Within PBEsol, a neutral vanadium antisite on the silicon site in trigonal Sr₃VSi₂O₈ (space group P-3m1, #164) (vs. pure elements, 42 atoms/cell) is found to have a formation energy E_f of 2.01 eV.
Within r²SCAN+D3(BJ), a neutral silver vacancy (VAg) in rhombohedral Nb₃Mo₃AgAl (space group R3, #146) (vs. pure elements, 32 atoms/cell) is found to have a formation energy E_f of 2.18 eV.
A neutral gold vacancy (VAu) in tetragonal La₂AuAl₇ (space group P4mm, #99) (vs. pure elements, 40 atoms/cell) was studied in HSE06 (remark: doubtful: it includes the strain energy of another functional's geometry), where its formation energy E_f equals 2.34 eV.
A neutral H vacancy in AgF2H (space group R-3m) (32-atom cell, from the pure elements) was studied in r2SCAN, where its formation energy E_f equals 2.23 eV.
Within r²SCAN+D3(BJ)+SOC, a neutral selenium vacancy (VSe) (site 2 of 2) in monoclinic CsAg₃Se₂ (space group C2/m, #12) (vs. pure elements, 36 atoms/cell) (remark: doubtful: it includes the strain energy of another functional's geometry) is found to have a formation energy E_f of 1.96 eV.
Within r2SCAN, a neutral selenium vacancy (VSe) (next to 1 Ag, 2 Na and 3 Y) in monoclinic NaY₂AgSe₄ (space group P2/m, #10) (vs. pure elements, 32 atoms/cell) is found to have a formation energy E_f of 3.49 eV.
Within HSE06, a neutral arsenic vacancy (VAs) (site 2 of 2) in tetragonal MnHfAs₂O₈ (space group I-4m2, #119) (vs. pure elements, 36 atoms/cell) (remark: not the ground state; doubtful: it includes the strain energy of another functional's geometry) is found to have a formation energy E_f of 9.98 eV.
Within r2SCAN, a neutral zinc vacancy (VZn) (6-fold site) in monoclinic ordered Zn₂Sn₀.₅Ge₀.₅O₄ (space group C2/m, #12) (vs. pure elements, 28 atoms/cell) is found to have a formation energy E_f of 5.91 eV.